Computed values

- AuAg₃F₁₂ (1-10) [P-1], outermost layer F, subsurface F and F: r²SCAN atom-projected moment m of the Ag atoms closest to the surface 0.18 μB
- Zr2CoP [P21/m], (001) surface, ending in Zr over P: r²SCAN atom-projected moment m of the Co atoms closest to the surface 0.01 μB
- GaCo₅ (010) [C2/m], outermost layer a half-occupied layer of CoGa, subsurface 2 Co: r²SCAN atom-projected moment m of the Co atoms closest to the surface 1.91 μB
- RhVAs (100) [Pnma], outermost layer V, subsurface Rh: r²SCAN atom-projected moment m of the V atoms closest to the surface 1.95 μB
- IrSr₄O₆ (01-12) [R-3c], outermost layer a half-occupied layer of Sr, subsurface O: r²SCAN (remark: The ionisation energy lies outside the usual range, so it may be wrong) atom-projected moment m of the Ir atoms closest to the surface 0.46 μB
- V7Ge [I4/mmm], (101) surface, ending in half a plane of Ge over V: r²SCAN atom-projected moment m of the V atoms closest to the surface 1.77 μB
- marcasite-type nickel diselenide (100), outermost layer a half-occupied layer of Ni, subsurface Se: r²SCAN atom-projected moment m of the Ni atoms closest to the surface 0.15 μB
- VAgP₂S₆ (100) [P2/c], outermost layer S, subsurface 2 S: r2SCAN+rVV10 atom-projected moment m of the V atoms closest to the surface 1.63 μB